Computed values

compound & space group & system & method & remark & result & measured \\
\hline
SbNbC2 & - & sheet, +2.4% uniaxial strain in its plane, at right angles to a shortest lattice vector, other dimensions held & GGA-PBEsol & - & directional harmonic mean hole mass ⟨1/m$_{h}$*⟩⁻¹ 0.692 m0; energy relative to the unstrained structure 6.579 meV per atom; in-plane uniaxial stress (+ tensile, − compressive) 3.586 N/m & - \\
Ge3Si3N8 & R3 & - & GLLB-SC & doubtful & directional harmonic mean hole mass ⟨1/m$_{h}$*⟩⁻¹ 1.616 m0 & - \\
ScCu2GaO4 & P-3m1 & -3% biaxial strain in the (0001) plane & GGA-PBE & doubtful & directional harmonic mean hole mass ⟨1/m$_{h}$*⟩⁻¹ 0.980 m0; energy relative to the unstrained structure 16.91 meV per atom & - \\
trigonal BiLuO$_{3}$ & P3m1 & - & PBE+D3(BJ) & - & directional harmonic mean hole mass ⟨1/m$_{h}$*⟩⁻¹ 0.543 m0 & - \\
rhombohedral nickel monoxide & R$\bar{3}$m & +3% biaxial strain parallel to (11$\bar{2}$0) & WC & doubtful & directional harmonic mean hole mass ⟨1/m$_{h}$*⟩⁻¹ 4.828 m0 & unstrained NiO (rocksalt, Fm-3m): hole mass 6 m_e \\
orthorhombic KBiTi$_{2}$O$_{6}$ & Pmm2 & - & r²SCAN & doubtful & directional harmonic mean hole mass ⟨1/m$_{h}$*⟩⁻¹ 1.413 m0 & - \\
Al5PAs2Sb2 & Cm & - & r²SCAN & - & directional harmonic mean hole mass ⟨1/m$_{h}$*⟩⁻¹ 0.346 m0 & - \\
monoclinic Ge$_{3}$Si$_{7}$ & Cm & - & GFN1-xTB (tight binding) & - & directional harmonic mean hole mass ⟨1/m$_{h}$*⟩⁻¹ 0.231 m0 & - \\